DFT results

crystal, case, theory, remark, result
amorphous SiO2 with 4.1×10¹⁴ OH/cm², "reaction O-H* + Si2Cl6 → O-Si(SiCl3)Cl2* + HCl, 1.45 nm² surface unit cell", HSE06-D3(BJ)//r²SCAN+rVV10, r2SCAN+rVV10 missed its lab check on barriers; one patch of a glass that a learned potential made; the saddle may be that of another motion; the slab has a lower form, Ea from the adsorbed state 0.92 eV; ETS relative to the separated reactants -0.05 eV
dimerized Si(100)-(2×1) with one terminal Si-Cl bond per dimer atom, "etch step (*Si)2(*SiCl)SiCl + H2O(g) + H2O(g) → (*Si)2(*SiCl)Si(OH) + HCl(g) + H2O(g) (H2O replacing Cl, with a second H2O as the proton's relay), 1.18 nm² supercell", r²SCAN+rVV10, this method missed its lab check on barriers, "energy barrier from the adsorbed reactants to the transition state 0.16 eV; TS energy relative to isolated reactants -0.40 eV; reverse activation energy relative to the adsorbed products 0.34 eV; overall Ea (max. rise from any state to a later one, incl. desorption) 0.85 eV"